DFT results

GFN1-xTB (tight binding) predicts that Al$_4$BP$_5$ (R3m, #160) has a second-order elastic constant C$_{44}$ of 35.46 GPa, a Poisson's ratio (Hill) of 0.298, a Vickers hardness (empirical model) of 5.728 GPa, a polycrystalline longitudinal sound velocity of 7.544 km s⁻¹, a polycrystalline shear wave velocity of 4.048 km s⁻¹ and a Debye temperature from elastic constants of 498.9 K.